Calculated properties

1. (0 0 1)-oriented tetragonal Pd₄Hg₃Cd surface (#139): r²SCAN surface energy σ 1.1 J m-2
2. (1 0 0)-oriented cubic Cu₅Zn₈ surface (#217): r²SCAN surface energy σ 1.5 J m-2
3. (0 1 2)-oriented triclinic Be₁₃Al₂Si₁₃P₂₈ surface (#1): r²SCAN (remark: may be polar) surface energy σ 1.4 J m-2
4. (1 3 0)-oriented orthorhombic YGe₃ surface (#63): DFT-LDA surface energy σ 1.1 J m-2
5. (1 1 -1)-oriented monoclinic GdAg₁₂Cd₁₁ZnGa₁₁Te₃₆ surface (#8): r2SCAN+rVV10 surface energy σ 0.5 J m-2
6. (1 0 3)-oriented tetragonal Li₄Zn₃S₅ surface (#119): r²SCAN surface energy σ 0.5 J m-2
7. B5C2N5 (Cm), (010) surface: r²SCAN surface energy σ 3.8 J m-2
8. (10-14)-oriented trigonal Ga₂V₄O₉ surface (#165): r²SCAN surface energy σ 1.4 J m-2